Computed values

Hf2MoAg (P4/mmm); PBEsol; lowest optical phonon at the zone centre (negative if imaginary): 82.92 cm⁻¹; resistivity from phonons at 300 K (in the basal plane): 23.75 μΩ cm; resistivity from phonons at 300 K (along c): 18.42 μΩ cm; electron-phonon coupling constant λ: 0.470; electrons' mean free path at 300 K: 5.269 nm